DFT results

When a Ga atom (neighbours O at 1.84, 1.84, 1.89 and 2.08 Å; nearest metal Ga at 2.89 Å; 2.14 Å from the defect) at an O vacancy (charge +1; the missing O was bonded to 1 In, 1 Ga and 1 Zn; nearest metals In at 2.0 Å, Ga at 2.1 Å, Zn at 2.2 Å, Ga at 3.3 Å and Ga at 3.7 Å) in amorphous mixed oxide of indium, gallium and zinc in the atomic proportions 1:4:1 is calculated with r2SCAN (remark: a learned potential made the glass; this form is never the stable one in HSE06), the net s spin on the atom (in its PAW sphere) is 0.009 electrons, the net p spin on the atom (in its PAW sphere) is 0.013 electrons and the net d spin on the atom (in its PAW sphere) is 0.007 electrons.

We ran LAK + defect scattering theory on off-center Cl on Si's site in cubic nickel disilicide (Fm-3m, no. 225) (remark: not checked against measurements; the real crystal may never be dilute in its defects) and found that its residual resistivity in the dilute limit is 27.1 μΩ cm per at.%.

When an In atom (with a share of the trapped electrons; neighbours O at 2.07, 2.10, 2.13 and 2.15 Å; nearest metal In at 3.05 Å; 4.56 Å from the defect) at interstitial H (charge -1; as a hydroxyl; nearest metals Ga at 2.4 Å, Ga at 2.5 Å, Zn at 2.5 Å, Zn at 2.7 Å and In at 2.9 Å) in amorphous InGaZnO4 with a low mass density of 5.53 g cm⁻³ is calculated with r2SCAN ΔSCF (remark: not checked against measurements; a learned potential made the glass; metals trap two of the electrons, and in HSE06 such forms are almost never as stable as charge +1; includes a lasting rearrangement of the glass; without the cell's charged background, about 0.2 eV higher per unit of positive charge), the core-level In 3d binding-energy shift (relative to its element's mean in the defect-free film) is -0.10 eV.

We ran rev-vdW-DF2 on the reaction AlCpI* → Al(Cp)* + I* on Al/Co-terminated CoAl(110) (remark: this method missed its lab check; close to its periodic image, so may depend on the cell's size; an earlier saddle may be higher) and found that its activation barrier from the adsorbed reactant is 0.33 eV.

When Ta((CH3)3CN)(CH3NCH2)(N(CH3)2)2 adsorbed on Si-terminated TaSi2(10-12) is calculated with rev-vdW-DF2, the net Bader charge on the adsorbate is -0.89 e, the work function change on adsorption (one adsorbate per 2.04 nm²) is -1.11 eV and the highest harmonic wavenumber of the adsorbate is 3070 cm-1.

We ran transition-state theory on rev-vdW-DF2//r2SCAN+rVV10 on the reaction O-H* + HfCl4 → O-HfCl3* + HCl at a full inhibitor layer of ethanethiol (bound by EtSH + OH* → C2H5S* + H2O; 3.3 per nm²), less one molecule per cell, on amorphous HfO2 with 6.7 OH per nm² (1.19 nm² cell, gas at 10 Pa) (remark: not checked against measurements; one patch of a glass that a learned potential made; with estimated vibrations) and found that its log10 of the rate constant of the reaction from the adsorbed state in s⁻¹ (250 °C) is 0.6.

When the reaction SiH4(g) + Cl* → H* + SiH3Cl(g) (exchange with a surface group; the two bonds swap partners) at a surface Si atom on Si(001)-(2×1):Cl at an in-plane strain of −1.5% (in-plane supercell area 2.29 nm²) is calculated with ωB97M-V//r2SCAN+rVV10 (remark: not checked against measurements; includes a rearrangement after desorption), the desorption energy of the gaseous product is -0.04 eV.

When Mo(CO)6 adsorbed on amorphous SiO2 with 2.1 OSiMe3 and 2.1 OH per nm² (adsorbed without dissociation, 0.69/nm²) is calculated with ωB97M-V//r2SCAN+rVV10 (remark: not checked against measurements; one small patch, and a learned potential made the glass; the surface is metastable, as it has a lower form), the adsorption energy (negative if bound) is -0.75 eV.